Calculated properties

Calculations on Rh2Pd6Zn6Te (P4mm) with DFT (r2SCAN) yield a net moment of 0.00 μB/atom. With r2SCAN+rVV10, we obtain for Ga$_3$Hg$_{33}$LiSe$_{36}$ (P31m) a net moment of 0.00 μB/atom. Calculations on Hf$_3$N$_3$Sb (C2/m) with DFT (r2SCAN) yield a net moment of 0.00 μB/atom. Calculations on Ba$_3$O$_{32}$P$_8$V$_4$Zn (P1) with r2SCAN+U yield a net moment of 0.00 μB/atom.